Calculated properties

- reaction AlH2* + CuI* → AlH2I* + Cu* on Cu(111): rev-vdW-DF2 Cu–I distance in the transition state, breaking bond 3.07 Å, imaginary frequency of the transition state (magnitude, rigid slab) 47 cm-1, transition-state net Bader charge of the adsorbate 0.32 e